First-principles data

We ran PET-OMat-S (machine-learned potential) on tetragonal Sc<sub>4</sub>Hf<sub>2</sub>TlIn (P4/mmm) (1 + 1 superlattice) and found that its Hill shear modulus is 40.41 GPa, its polycrystalline Young's modulus (Hill) is 101.4 GPa, its second-order elastic constant C<sub>11</sub> is 123.5 GPa, its second-order elastic constant C<sub>12</sub> is 29.43 GPa, its second-order elastic constant C<sub>13</sub> is 55.09 GPa and its second-order elastic constant C<sub>33</sub> is 93.19 GPa.
We ran MACE-MPA-0 (machine-learned potential) on Ba2ZrNbO6 (Pmma) (2 + 2 superlattice) and found that its Hill shear modulus is 78.74 GPa, its polycrystalline Young's modulus (Hill) is 201.6 GPa, its VRH Poisson's ratio is 0.281, its polycrystalline P-wave velocity is 6.451 km s⁻¹, its v<sub>t</sub> (polycrystal) is 3.564 km s⁻¹ and its Debye temperature Θ<sub>D</sub> from the average sound velocity is 480.9 K.
When monoclinic Ga<sub>6</sub>N<sub>3</sub>P<sub>2</sub>As (Pm) is calculated with SevenNet-0 (machine-learned potential), the Hill shear modulus is 25.93 GPa, the polycrystalline Young's modulus (Hill) is 68.66 GPa, the highest Γ-point phonon frequency of the simulation cell is 384.5 1/cm, the VRH Poisson's ratio is 0.324, the empirical Vickers hardness estimate is 3.916 GPa and the polycrystalline P-wave velocity is 4.502 km s⁻¹.
We ran DFT (r2SCAN) on tetragonal SiSe<sub>2</sub> (I-42d) and found that its Hill shear modulus is 17.34 GPa, its polycrystalline Young's modulus (Hill) is 42.14 GPa, its second-order elastic constant C<sub>11</sub> is 48.21 GPa, its second-order elastic constant C<sub>12</sub> is -1.23 GPa, its second-order elastic constant C<sub>13</sub> is 23.73 GPa and its second-order elastic constant C<sub>33</sub> is 43.19 GPa.